First-principles data

crystal, space group, functional, mean Bader atomic volume of scandium [Å3], mean Bader atomic volume of manganese [Å3], mean Bader atomic volume of tin [Å3]
Mn1 Sc2 Sn2, "C2/m, #12", DFT (r2SCAN), 13.4, 18.6, 32.4